With PBE+D3, we obtain for a neutral O vacancy (site 2 of 3) in Mg6O5S [P2/m] (24-atom cell, from the pure elements) (remark: doubtful: it includes the strain energy of another functional's geometry) a formation energy of 6.83 eV.
With SevenNet-l3i5 (machine-learned potential), we obtain for a neutral Ta vacancy in α-CTa2 [P-3m1] (27-atom cell, C-rich) a formation energy of 3.56 eV.
Calculations on the neutral oxygen interstitial in AlB2-type TiB2 [P6/mmm] (supercell of 24 atoms, under titanium-rich conditions) with LDA (remark: doubtful: it includes the strain energy of another functional's geometry) yield a formation energy of 1.30 eV.
Calculations on a neutral tin antisite on the silicon site (next to 1 Ge and 3 Sn) in ordered Sn0.375Ge0.375Si0.25 [P3m1] (32-atom supercell, referenced to the pure elements) with r²SCAN (remark: doubtful: it includes the strain energy of another functional's geometry) yield a formation energy of 0.05 eV.